compound	case	method	remark	result
amorphous In-Ga oxide (In:Ga = 1:5)	Ga atom (bonded to 4 O; 3.05 Å from the defect) at an O vacancy (charge 0; the missing O was bonded to 4 Ga; nearest metals Ga at 1.9 Å, Ga at 1.9 Å, Ga at 2.4 Å, Ga at 2.8 Å and Ga at 3.1 Å)	r2SCAN	such values missed their lab check; a learned potential made the glass; includes a lasting rearrangement of the glass	quadrupole coupling C_Q of ⁷¹Ga 16.2 MHz; field-gradient asymmetry η 0.38
amorphous phase of In-Ga-Zn-O with 1:4:1 cation stoichiometry	Ga atom (bonded to 5 O at 1.89 to 2.05 Å), pristine structure from quench run 7	r2SCAN with semicore states	such values missed their lab check; a learned potential made the glass	quadrupole coupling C_Q of ⁷¹Ga 17.3 MHz